Simulation summary

MoRu$_2$V$_5$ in I4/mmm by r2SCAN → V$_{zz}$(Mo) -5.28 ×10²¹ V/m², electric field gradient asymmetry η at the molybdenum nucleus 0.00, magnitude of the Mo quadrupole coupling constant 2.81 MHz, position of the highest-frequency peak in the molybdenum NQR spectrum 0.843 MHz, V$_{zz}$(Ru) 6.08 ×10²¹ V/m², electric field gradient asymmetry η at the ruthenium nucleus 0.02
Se$_5$SiY$_6$ in C2/m by r2SCAN (remark: metallic, and in good metals electrons carry most of the heat) → bulk modulus divided by modulus of rigidity 1.68, longitudinal wave speed c$_L$ 5.05 km/s, v$_t$ 2.91 km/s, average sound velocity 3.23 km/s, T$_{Debye}$ 332 K, lower limit of lattice thermal conductivity 0.72 W/m·K